First-principles data

Task: estimate the MS2 result for Ge2Si5C5 [Cm] (4 GPa) (remark: doubtful: the cells may differ in a second way, such as a distortion that only some of them made, so their differences needn't come from the stated change).
Answer: density of states within about 0.4 eV of the Fermi level 0.242 states/eV per atom